Calculated properties

1. pristine (0001) facet of hexagonal-phase La<sub>2</sub>O<sub>3</sub>, F atom (in C4F3; bonded to C; F-C 1.33 Å) of reacted hexafluorobutadiene (split into 3 × F (on La) and C4F3 (on La and O)), coverage = 0.83/nm2: r2SCAN ΔSCF on r2SCAN+rVV10 geometries (remark: not checked against measurements; other products may be lower) initial-state part of the F 1s shift (relative to F bonded to C in gaseous C4F6, F-C 1.31 Å) -0.71 eV
2. bare monoclinic HfO2(001), F atom (bonded to Mo; F-Mo 1.84 Å) of intact adsorbed MoF6, coverage 0.95 per nm²: r2SCAN ΔSCF on r2SCAN+rVV10 geometries (remark: not checked against measurements; the surface is metastable, as it has a lower form; partly dissociated, with a bond stretched by over 18%; at best metastable, as a reacted form is lower; a bond of the surface opens) initial-state part of the F 1s shift (relative to F bonded to Mo in gaseous MoF6) -1.07 eV